Calculations on Cs2BrClF2 (No. 107) with HSE yield a computed band gap of 4.28 eV.

With HSE, we obtain for Li3LuAs2 (No. 164) a computed band gap of 0.66 eV.

Calculations on ZnAlSbBr2 (No. 20) with HSE06+D3 yield a computed band gap of 1.93 eV.

With HSE, we obtain for Sr2BeSb2 (No. 72) a computed band gap of 0.83 eV.

With G0W0 with spin-orbit coupling, we obtain for RbCl3 (No. 62) a computed band gap of 5.55 eV.

Calculations on KAgAl2Cl8 (No. 82) with r²SCAN+rVV10 yield a computed band gap of 4.15 eV.

Calculations on Bi2AlSe2BrCl4 (No. 2) with HSE yield a computed band gap of 1.83 eV.

Calculations on CsCuF4 (No. 140) with DD-r²SCANH with spin-orbit coupling yield a computed band gap of 7.23 eV.

With HSE, we obtain for HgSeO2F (P21/c) a computed band gap of 3.83 eV.

Calculations on Cd2SCl2 (No. 119) with HSE yield a computed band gap of 3.27 eV.

Calculations on TlPb(CO3)F (No. 187) with HSE yield a computed band gap of 3.73 eV.

Calculations on RbScF4 (No. 123) with r²SCAN yield a computed band gap of 6.56 eV.